Computed values

BiIn6Mg2 (space group C2/m) / r2SCAN / reflectance at a wavelength of 450 nm 87 % / reflectance at a wavelength of 550 nm 87 % / reflectance at a wavelength of 633 nm 87 % / reflectance at a wavelength of 650 nm 87 %
RhSeTe2Y4 (space group P2/m) / r²SCAN+rVV10 / reflectance at a wavelength of 450 nm 35 % / reflectance at a wavelength of 550 nm 34 % / reflectance at a wavelength of 633 nm 28 % / reflectance at a wavelength of 650 nm 26 %
CaPtCd (space group Pnma) / r2SCAN / reflectance at a wavelength of 450 nm 53 % / reflectance at a wavelength of 550 nm 54 % / reflectance at a wavelength of 633 nm 57 % / reflectance at a wavelength of 650 nm 57 %
GaPt2Rh (space group Fmmm) / r2SCAN / reflectance at a wavelength of 450 nm 64 % / reflectance at a wavelength of 550 nm 62 % / reflectance at a wavelength of 633 nm 61 % / reflectance at a wavelength of 650 nm 60 %
CoIrRuTa (space group Pmmm) / r2SCAN / reflectance at a wavelength of 450 nm 60 % / reflectance at a wavelength of 550 nm 59 % / reflectance at a wavelength of 633 nm 58 % / reflectance at a wavelength of 650 nm 57 %
AlCNb2 MAX phase (space group P6_3/mmc) / r2SCAN / reflectance at a wavelength of 450 nm 45 % / reflectance at a wavelength of 550 nm 42 % / reflectance at a wavelength of 633 nm 49 % / reflectance at a wavelength of 650 nm 49 %
Ga2Hf3Nb (space group Cmmm) / r2SCAN / reflectance at a wavelength of 450 nm 54 % / reflectance at a wavelength of 550 nm 51 % / reflectance at a wavelength of 633 nm 52 % / reflectance at a wavelength of 650 nm 52 %
MgNi4P3 (space group P4/mmm) / r2SCAN / reflectance at a wavelength of 450 nm 43 % / reflectance at a wavelength of 550 nm 35 % / reflectance at a wavelength of 633 nm 45 % / reflectance at a wavelength of 650 nm 46 %